DFT results

Within rSCAN, half-Heusler IrMnSb (F-43m) is found to have a density of states within about 0.2 eV of the Fermi level of 0.488 states/eV per atom, a mean Fermi velocity of 5.211 10⁵ m/s, a spin polarisation near the Fermi level of 24.97 % and a largest spin moment on one atom of 3.585 μB.
indium monosulfide (#58) was studied in TPSS (remark: doubtful: it relaxed to a cell whose proportions differ from the given one's by over 8%), where its formation energy equals -0.52 eV per atom. Experiment gives InS (Pnnm) a formation enthalpy of -33 kcal/mol (298 K).
Al2InGa3Sb6 (P31m) (+1.2% biaxial strain in the (0001) plane) was studied in PBEsol, where its volume equals 30.3 Å³ per atom.
Within PBEsol, Ni$_2$Pt$_3$PdFe$_2$ (#47) is found to have a formation energy of -0.17 eV per atom.
Within PBE, WTaGe$_2$Si$_2$ (#12) (remark: doubtful: the k-mesh, or the interpolation on it, may be too coarse) is found to have a density of states within about 0.2 eV of the Fermi level of 0.257 states/eV per atom.
Within SCAN, octalithium stannate (#148) (at 9 GPa) (remark: doubtful) is found to have a hole mass (harmonic mean over directions) of 1.950 m_e.
GeSi3O8 (C2/m) (+2.4% biaxial strain in the (001) plane, other dimensions held) was studied in PBE, where its calculated smallest direct gap equals 2.915 eV.
Within PBEsol, NiCs$_2$O$_2$ (#139) (-2.4% biaxial strain in the (001) plane) is found to have a volume of 24.6 Å³ per atom.
Within HSEsol, sodium hydroxide (#160) is found to have a calculated band gap of 5.17 eV.
Al$_2$NiNb (#119) (+1% uniaxial strain along [100]) was studied in PBEsol, where its density of states within about 0.2 eV of the Fermi level equals 0.863 states/eV per atom and its mean Fermi velocity equals 2.878 10⁵ m/s.
CuZn3Sn2 (Pmm2) (+1.5% biaxial strain in the (100) plane, other dimensions held) was studied in PBEsol, where its mean distance to the nearest neighbour equals 2.601 Å, its shortest distance from Cu to its first shell of neighbours equals 2.445 Å and its longest distance from Cu to its first shell of neighbours equals 2.903 Å.
InAlSiGeO$_7$ (#1) was studied in r²SCAN, where its calculated band gap equals 3.76 eV.